PET-OMat-S (machine-learned potential) predicts that FeCoSi (P63/mmc, #194) has a bulk modulus of 177 GPa.
SCAN predicts that VWSiC3 (P3m1, #156) has an energy of formation of 0.20 eV per atom.